## AlIn₃N₄ in Cm
hybrid DFT (HSE06) results
average In-site bond length (3 nearest neighbors): 2.195 angstrom

## Ag3GaP2O8 in C2/m
DFT-PBEsol results
lowest zone-center optical phonon frequency (negative if imaginary): -91.81 cm⁻¹
orientationally averaged electronic relative permittivity εr,∞: 4.209
long-wavelength index of refraction (isotropic average): 2.052

## Bi₃GaZr₂ in P4̄m2
PET-OMat-S (machine-learned potential) results
C44: 50.54 GPa
νH: 0.280
polycrystalline longitudinal elastic wave velocity vl: 3.557 km/s
polycrystalline shear wave velocity: 1.965 km/s
Debye temperature (elastic): 223.1 K

## GaAlBa₆O₁₀ in I4̄2m
AM05 results
remark: doubtful: it includes the strain energy of another functional's geometry
ΔE_mix vs. I4/mcm Ba₃AlO₅ and I4/mcm Ba₃GaO₅: 0.792 meV atom⁻¹

## Ag₅Ti₃ in Amm2
WC results
net magnetization: 0.3 μ_B/atom

## WMo3Se8 in P-6m2, +1.5% uniaxial strain along [11-20]
PET-OMAD-S+D3(BJ) (machine-learned potential) results
E(ε) − E(0): 2.293 meV atom⁻¹
uniaxial tensile stress (negative in compression): 2.582 GPa

## Heusler Co₂MnGe
DFT (r2SCAN) results
mean atomic volume: 11 A^3/atom

## Ge5Sn3 in R3m
SevenNet-l3i5 (machine-learned potential) results
lowest zone-center optical phonon frequency (negative if imaginary): 34.40 cm⁻¹

## Li3Cl2At in Imm2
DFT-PBEsol results
remark: doubtful
harmonic average of the effective mass of holes over crystal directions: 0.805 m0

## In4AsSb3 in Pmm2
DFT (LDA) results
remark: without LO-TO splitting
highest optical phonon frequency at Γ: 210 cm⁻¹

## Ni3C in R-3c
DFT (LDA) results
mean atomic volume: 9 A^3/atom

## MgSb₂O₆ (magnesium antimonate) in P3̄1m
r2SCAN+D3(BJ)-ATM results
remark: doubtful
harmonic average of the effective mass of holes over crystal directions: 3.057 m0

## SnGe₄C in I4̄m2, P = 1 GPa
DFT (LDA) results
DOS within ~0.2 eV of EF: 0.156 states/eV per atom

## ZnHgMgSe₃ in Cm
PET-OMAD-S (machine-learned potential) results
bulk modulus: 52 GPa

## TiHf₃CN₃ in Immm
DFT (r2SCAN) results
room-temperature resistivity: 18 μΩ-cm

## SnCd₂SiAs₄ in I4̄2m, ε = +3.6% along [100], all other strain components zero
DFT (r2SCAN) results
lowest zone-center optical phonon frequency (negative if imaginary): 50.71 cm⁻¹